Computed values

Formula & Case & Functional & Remark & Result \\
\hline
amorphous TiO2 surface with an OH density of 4.1 nm⁻² & reaction O-H* + Ru(tmm)(CO)3 → O-Ru(CO)3(tmm·H)* (Ru(tmm)(CO)3 = tricarbonyl(trimethylenemethane)ruthenium) at a full inhibitor layer of ethanol (bound by EtOH + OH* → C2H5O* + H2O; 4.1 per nm²), less one molecule per cell,, 1.46 nm² supercell & r2SCAN+rVV10 & one patch of a glass that a learned potential made & Bader charge of the reacting H atom at the transition state 0.50 e; Bader charge of the reacting Ru atom at the transition state 1.03 e; Bader charge of the reacting C atom at the transition state -0.21 e \\
amorphous SiO2 with 4.1 OH per nm² & reaction O-H* + Hf(MeCp)2Me(OMe) → O-Hf(MeCp)2Me* + MeOH (Hf(MeCp)2Me(OMe) = methoxo(methyl)bis(methylcyclopentadienyl)hafnium) at a full inhibitor layer of bis(dimethylamino)dimethylsilane (bound by SiMe2(NMe2)2 + H* → SiC4H12N* + C2H7N; 2.1 per nm²), less one molecule per cell,, 1.45 nm² cell & r2SCAN+rVV10 & one patch of a glass that a learned potential made; the reference layer relaxed to a lower form; the slab has a lower form & Bader charge of the reacting H atom at the transition state 0.65 e; Bader charge of the reacting Hf atom at the transition state 2.27 e \\
zinc-blende ZnS(110), with one H2S for each top Zn, a third of them split into SH and H & reaction S-H* + SiMe3(NMe2) → S-SiMe3* + HNMe2 (first ligand exchange), 1.22 nm² surface cell & r2SCAN+rVV10 & the reference surface relaxed to a lower form; the saddle covers only a later part of the step & Bader charge of the reacting H atom at the transition state 0.42 e; Bader charge of the reacting Si atom at the transition state 2.73 e; Bader charge of the reacting N atom at the transition state -1.15 e \\
amorphous Si3N4 with 4.3 NH2 and 4.3 NH per nm² & reaction N-H* + Hf(NMe2)4 → N-Hf(NMe2)3* + HNMe2 (Hf(NMe2)4 = tetrakis(dimethylamido)hafnium) at a full inhibitor layer of dichlorodimethylsilane (bound by SiMe2Cl2 + H* → SiC2H6Cl* + HCl; 2.6 per nm²), less one molecule per cell,, 1.16 nm² cell & r2SCAN+rVV10 & one patch of a glass that a learned potential made; the slab has a lower form & Bader charge of the reacting H atom at the transition state 0.46 e; Bader charge of the reacting Hf atom at the transition state 2.47 e \\
model native oxide of W: a-WO3, 4.1 OH nm⁻² & reaction O-H* + RuO4 → O-RuO3(OH)*, 1.46 nm² supercell & r2SCAN+rVV10 & one patch of a glass that a learned potential made & Bader charge of the reacting H atom at the transition state 0.66 e; Bader charge of the reacting Ru atom at the transition state 2.43 e \\
hydroxylated β-Ga2O3(010), with 5.8 terminal OH and 5.8 bridging OH per nm² & reaction O-H* + SnMe(NMe2)3 → O-SnMe(NMe2)2* + HNMe2 (first ligand exchange), 1.37 nm² cell & r2SCAN+rVV10 & - & Bader charge of the reacting H atom at the transition state 0.60 e; Bader charge of the reacting Sn atom at the transition state 2.16 e; Bader charge of the reacting N atom at the transition state -1.15 e \\
hydroxyl-covered α-Al2O3(0001) surface bearing 15.3 bridging OH groups nm⁻² & reaction O-H* + Hf(NEtMe)4 → O-Hf(NEtMe)3* + HNEtMe (first ligand exchange), 1.37 nm² surface cell & r2SCAN+rVV10 & - & Bader charge of the reacting H atom at the transition state 0.55 e; Bader charge of the reacting Hf atom at the transition state 2.50 e; Bader charge of the reacting N atom at the transition state -1.19 e \\
amorphous HfO2 with 6.7 OH per nm² & reaction O-H* + HfCp(OMe)3 → O-Hf(C5H5)(OMe)2* + MeOH (HfCp(OMe)3 = (cyclopentadienyl)trimethoxohafnium) at a full inhibitor layer of bis(dimethylamino)dimethylsilane (bound by SiMe2(NMe2)2 + H* → SiC4H12N* + C2H7N; 1.7 per nm²), 1.19 nm² cell & r2SCAN+rVV10 & includes a rearrangement of the surface; one patch of a glass that a learned potential made & Bader charge of the reacting H atom at the transition state 0.62 e; Bader charge of the reacting Hf atom at the transition state 2.54 e \\